Simulation summary

With r2SCAN+rVV10, we obtain for Pca2₁ HfO2 with 6.25% Nd on cation sites, compensated by vacancies on 1.56% of O sites ((001) film at 0% biaxial strain, one quasi-random Hf30Nd2O63 cell, single domain, axis 1 the long one and 3 along the polarization as counted from fluorite) (remark: not checked against measurements) a d33,f along the film normal of -3.98 pm/V. Calculations on Sn-doped polar orthorhombic HfO2 (Pca2₁) with Sn on 6.25% of cation sites ((001) film at 0% biaxial strain, one quasi-random Hf30Sn2O64 cell, single domain, axis 1 the long one and 3 along the polarization as counted from fluorite) with r2SCAN+rVV10 (remark: not checked against measurements) yield a d33,f along the film normal of -4.03 pm/V. Calculations on Al0.67Sc0.33N (wurtzite), Ca content 8.33% and Ti content 8.33% of cation sites (stress-free, one quasi-random Al24Sc16Ti4Ca4N48 cell, single domain) with DFT-HSE06 (remark: the same calculation in r2SCAN+rVV10 missed its lab check; functionals disagree widely) yield an effective piezoelectric coefficient d33,f of a clamped film along c of 17.72 pm/V. Calculations on polar Pca2₁ HfO2 with cation-site fractions of 6.25% Si and 6.25% Sn (stress-free, one quasi-random Hf28Si2Sn2O64 cell, single domain, axis 1 the long one and 3 along the polarization as counted from fluorite) with DFT (LDA) (remark: not checked against measurements; the polar phase is strongly distorted) yield an effective piezoelectric coefficient d33,f of a clamped film along c of -6.44 pm/V.